Calculated properties

| crystal | space group | case | functional | remark | result |
|---|---|---|---|---|---|
| W3MoO12 | Pmmm | +1% strain along the [100] axis, no transverse cell relaxation | PBE | - | mean distance to the nearest neighbour 1.916 Å; shortest distance from O to its first shell of neighbours 1.907 Å; longest distance from O to its first shell of neighbours 1.931 Å |
| PdSeS | P21/c | (001) in-plane biaxial strain of +1%, no out-of-plane cell relaxation | rev-vdW-DF2 | - | mean distance to the nearest neighbour 2.307 Å; shortest distance from Pd to its first shell of neighbours 2.383 Å; longest distance from Pd to its first shell of neighbours 2.465 Å |
| Fe2Co3PdNi2 | Pmm2 | strained +2.4% in shear between [001] and [010] | PBE | - | mean distance to the nearest neighbour 2.488 Å; shortest distance from Co to its first shell of neighbours 2.456 Å; longest distance from Co to its first shell of neighbours 2.649 Å |
| gallium arsenide | F-43m | at the lattice parameters of GaP | PBE | - | mean distance to the nearest neighbour 2.384 Å; mean distance from the As site to its 4 nearest neighbours 2.384 Å |
| KScSiO4 | P63 | at the lattice parameters of KAlSiO4 | r2SCAN | - | mean distance to the nearest neighbour 1.818 Å; mean distance from the Sc site to its 4 nearest neighbours 1.944 Å |
| FeRu | R-3m | - | PBEsol | not the ground state | mean distance to the nearest neighbour 2.569 Å; lattice constant a 2.601 Å; lattice constant c 12.51 Å; shortest distance from Ru to another atom 2.569 Å |
| In3Ga3PAs5 | Pmm2 | +1.5% uniaxial strain along [001], other dimensions held | r2SCAN | - | mean distance to the nearest neighbour 2.500 Å; shortest distance from Ga to its first shell of neighbours 2.409 Å; longest distance from Ga to its first shell of neighbours 2.505 Å |
| TiPbSe2Te2 | - | 2D sheet, at the lattice parameters of TiSnSe2Te2 | r2SCAN | - | mean distance to the nearest neighbour 2.673 Å; height between the outermost atoms 3.478 Å; mean distance from the Pb site to its 6 nearest neighbours 2.980 Å |
| KO3Br | R3m | (0001) in-plane biaxial strain of -3%, no out-of-plane cell relaxation | PBE | - | mean distance to the nearest neighbour 1.923 Å; shortest distance from Br to its first shell of neighbours 1.690 Å; longest distance from Br to its first shell of neighbours 1.690 Å |
| β-MoGe2 | I4/mmm | +1% biaxial strain in the (001) plane, other dimensions held | PBEsol | - | mean distance to the nearest neighbour 2.671 Å; shortest distance from Mo to its first shell of neighbours 2.704 Å; longest distance from Mo to its first shell of neighbours 2.769 Å |
| zinc blende aluminum phosphide | - | (110) in-plane biaxial strain of +2.4%, no out-of-plane cell relaxation | PBE | - | mean distance to the nearest neighbour 2.415 Å; shortest distance from Al to its first shell of neighbours 2.415 Å; longest distance from Al to its first shell of neighbours 2.435 Å |
| Hf3IrSi4 | Pm | at the lattice parameters of Ti3IrSi4 | PBEsol | - | mean distance to the nearest neighbour 2.460 Å; mean distance from the Hf site to its 7 nearest neighbours 2.601 Å |